Fe4Ni5Al10 in I4/m; r²SCAN; B0 141 GPa
NiCuAu6In in P1; r²SCAN; V/N 16.5 Å^3/atom
ordered Ni4Ga0.5Al0.5 in P4/mmm, H_i; r²SCAN; Eb of one added H atom 0.29 eV; relaxation volume Ω_rel of an interstitial hydrogen atom 1.8 Å3; change in total magnetic moment of the cell on adding one H atom -0.73 Bohr magnetons; drop in the cell's total magnetization with one H atom added 0.73 Bohr magnetons
K2Ag2PdTe3 in P-4m2; r²SCAN; formation energy per atom -0.54 eV/atom